First-principles data

[HSE06] zinc-blende AlP (F-43m), Si on Al's site, charge +1: Si–P interatomic distance (4 closest P neighbours) = 2.28 Å, Si–P bond-stretching stiffness for each of the 4 P atoms closest to Si = 7.4 eV/Å²
[GGA-PBEsol] zinc-blende boron monophosphide (F-43m), Si substitutional on B (Si_B), q = +1: Si–P interatomic distance (4 closest P neighbours) = 2.16 Å, Si–P bond-stretching stiffness for each of the 4 P atoms closest to Si = 14.2 eV/Å²